free-standing Hf$_{0.5}$Zr$_{0.5}$O$_{2}$ slab (parent phase: polar orthorhombic Pca21, orientation: (101), cation layers: 8), polar axis along c, alternating Hf and Zr planes, 1 HCl adsorbed per 37 Å² surface cell on each side | r2SCAN+rVV10 (remark: not checked against measurements; it may have no barrier to the lower form; only metastable) | mean bond length of Cl bound to 1 cation (at the polarization's negative face) 2.37 Å | mean Bader charge of Cl bound to 1 cation (at the polarization's negative face) -0.64 e | mean M–(μ_3-O) bond distance on the face with negative bound charge 2.10 Å | average Bader charge of O bonded to 3 cations at the negative polar face -1.30 e | average cation–OH bond length for 1-fold coordinated OH on the negative polar surface 1.92 Å | mean atoms-in-molecules (AIM) charge of OH linked to 1 cation on the negatively poled face -0.61 e